Calculated properties

With DD-PBE0 on HSE06 geometries, we obtain for the Na_Al defect in alpha-Al2O3 [R-3c] (charge 0, spin 1, about C1 symmetry, nucleus: O with 4 Al at 1.87 to 2.03 Å, 2.18 Å from the atom with the most spin) a ¹⁷O isotropic hyperfine coupling constant of -27.9 MHz, a ¹⁷O dipolar hyperfine coupling T (A∥ = a_iso + 2T) of -22.6 MHz, an oxygen-17 quadrupole coupling constant (QCC) of -4.78 MHz and a site spin magnetisation (Voronoi-cell integration) of 0.265 electrons.
With LC-ωPBE-D3(BJ)/SMD//B3LYP-D4 with no outer waters and a literature proton hydration energy, we obtain for the equilibrium between [GeF(H2O)2]⁺ + H2O and [GeF(OH)(H2O)2] + H⁺ in water (remark: the same calculation in ωB97M-V/SMD missed its lab check; the method's mean absolute error on like measurements is 4.1 log units) a dissociation constant (pKa, 25 °C) of -0.5.
Calculations on Al on Si's site next to a vacancy of C in 4H-SiC [P63mc] (on the hexagonal site of C and the quasi-cubic site of Si, net spin 1 μB at charge 0 and 0 μB at charge -1) with HSE06 + one-dimensional multiphonon theory (remark: the spin is unsure; other routes probably dominate; such values missed their lab check badly, and real capture can be far faster) yield a σ_p(T = 300 K) for direct multiphonon capture of a hole at a defect of charge -1 of 3e-24 cm², a σ_p(T = 450 K) for direct multiphonon capture of a hole at a defect of charge -1 of 2.1e-23 cm², a direct multiphonon rate coefficient for hole capture at T = 300 K into the defect with initial charge q = -1 of 2.8e-17 cm³/s and an activation energy of the hole capture cross section near 300 K for charge state -1 of 0.10 eV.
Calculations on the band of the Si-O stretch of O bonded to Hf and Si (mixed with the Hf-O stretch of O bonded to Hf and Si; one mode per cell) at the reacting site after the step O-H* + Hf(OiPr)4 → O-Hf(OiPr)3* + iPrOH on α-cristobalite SiO2(101) surface with 4.9 single silanol groups per nm² (slab model with a cell area of 1.6 nm²) with DFT-PBEsol (remark: not checked against measurements; another conformer than in r2SCAN+rVV10; the product may have lower forms; rough, from few k-points) yield an infrared intensity per cell, sum of the two in-plane polarizations of 110 km/mol.
Calculations on the N_O defect in hexagonal La2O3 (spin-polarized, total moment 2 μB at charge state +3 and 1 μB at charge state +2) with DD-r²SCAN (remark: one charge is never the lowest (negative U); the host also self-traps holes; such values missed their lab check) yield a vertical PL energy, valence band hole captured by the defect at q = +2 of 0.66 eV and a vertical absorption energy for exciting a valence band electron to the defect at charge +3 of 3.38 eV.
With optB88-vdW on rev-vdW-DF2 geometries, we obtain for an ordered monolayer of the carboxylic acid C13H26O2 (R-COOH → RCOO* + ½ H2, R = dodecyl) on bare Ni(111) surface (coverage 4.81 molecules nm⁻², 1 per surface cell) (remark: this kind of calculation missed its lab check; such changes were mostly too negative; noisy by about 0.05 eV) a work function shift relative to the uncoated surface of -1.49 eV.
With PBEsol on HSE06 geometries, we obtain for the Nb_Hf-V_O complex in monoclinic HfO2 (charge state +2, total spin 1/2, O site with CN = 3 (avg. O–Hf 2.08 Å), point group ≈ C1) a summed spin population Σρ(Hf) of 0.23 electrons, a summed spin population Σρ(Nb) of 0.45 electrons and a summed spin population Σρ(O) of 0.32 electrons.
Calculations on the reaction Sr-O + NH3 → Sr-NH2 + H-O of one molecule with one Sr-O bond in a-SrTiO3 (at one 2.79 Å bond picked as typical, with the attacked Sr bonded to 8 O, and the leaving O to 3 Ti and 2 Sr at angles of 75°, 83°, 88° and 161° to the bond, in the product) with r²SCAN+rVV10 (remark: a learned potential made the glass; other bonds change too; the attacked bond doesn't fully break) yield a Sr(attacked)–O(leaving) distance of 2.91 Å, a Sr–N distance (attacked atom to the molecule's N) of 3.08 Å, a separation of the migrating hydrogen from the molecule-derived nitrogen of 3.72 Å and a distance between the leaving O and the transferred H of 1.00 Å.